GeSi2 (Imm2), +1.6% equibiaxial strain in (001), other strain components zero / Tersoff (force field) / lowest optical phonon frequency at Γ (imaginary shown as negative): 151.8 1/cm
KNiGaF6 (Imma) / r2SCAN meta-GGA / max. atomic spin moment m_s: 1.760 μ_B
Ga2AsBi (P3m1), +1% uniaxial strain along [1-100] / DFT (PBE) / mean strain normal to the load axis: -0.292 %
ZnSiN2 (P3m1), +3.6% equibiaxial strain in (0001) / PBE+D3 / strain energy per atom: 30.76 meV/atom / mean in-plane stress σ_∥ (positive = tensile): 12.26 GPa